compound & symmetry & system & functional & remark & formation energy [eV per atom] & experimental value \\
\hline
fluorite-type SiO2 & Fm-3m & - & DFT (PBE) & - & -1.51 & SiO2 (alpha quartz, P3121): formation enthalpy = -910.94 kJ/mol \\
Ti$_4$AlSi$_3$ & I4/mmm & - & DFT (PBE) & doubtful: it includes the strain energy of another functional's geometry & -0.50 & - \\
K$_2$Na$_3$Ag$_3$Se$_4$ & Cm & - & AM05 & - & -0.70 & - \\
Zr$_4$CdAlC$_2$ & P-6m2 & - & DFT (PBE) & - & -0.65 & - \\
rocksalt nickel monocarbide & - & - & AM05 & - & 1.04 & - \\
ordered Al$_{0.5}$Ga$_{0.5}$As & F-43m & - & r2SCAN meta-GGA & doubtful: it includes the strain energy of another functional's geometry & -0.54 & - \\
SrO & P63/mmc & started as P63/mmc & MACE-MPA-0 (machine-learned potential) & - & -2.79 & SrO (NaCl type, Fm-3m): formation enthalpy = -592 kJ/mol (298 K) \\
TiVO$_4$ & Imm2 & - & DFT (PBE) & - & -2.67 & - \\
ZrSi$_4$CGe$_4$ & Cm & - & PET-MAD-S 1.6 (machine-learned potential) & - & 0.18 & - \\
NaPt3Al & P6/mmm & - & PW91 & - & -0.61 & - \\
orthorhombic Fe2MnNiB2 & Fmm2 & - & DFT (PBE) & - & -0.29 & - \\
Y$_2$ScAlN$_4$ & R3m & R3m order with 30% unlike pairs & DFT (PBE) & doubtful: it includes the strain energy of another functional's geometry & -1.73 & - \\
CrMnAs$_2$ & Pmc2$_1$ & - & DFT (PBEsol) & - & -0.26 & - \\
TiMoN$_2$ & P-6 & - & DFT (PBEsol) & - & -1.27 & - \\
PdSn & Pnma & - & DFT (PBEsol) & - & -0.57 & - \\
W3ZrS8 & P-6m2 & - & PBE+D3(BJ) & - & -1.01 & - \\